rhombohedral B$_{5}$N$_{4}$P (space group R3m, No. 160), under biaxial strain of -1.5% in the (0001) plane by DFT-PBE → average volume per atom 6.8 Å³/atom